DFT results

RbSiN₂H [#29]
functional: r2SCAN+rVV10
E$_{form}$: -0.81 eV/atom